Simulation summary

monolayer PtSe2 on a polar monolayer of CuBiP2S6, √3×√3 on 1×1 cells, rotated by 30°, the polar layer strained to fit, as the polar layer's dipole switches from away from PtSe2 to toward it by rev-vdW-DF2 (remark: not checked against measurements) => change in the electrostatic potential step (vacuum above minus below) 0.632 V, change in the mean electrostatic potential at PtSe2's atoms relative to the polar layer's 0.400 V
monolayer ZrSe2 on a polar monolayer of CuBiP2Se6, √3×√3 on 1×1 cells, rotated by 30°, the polar layer strained to fit, as the polar layer's dipole switches from away from ZrSe2 to toward it by HSE06-D3(BJ) on r²SCAN+rVV10 geometries (remark: not checked against measurements) => change in the electrostatic potential step (vacuum above minus below) 0.559 V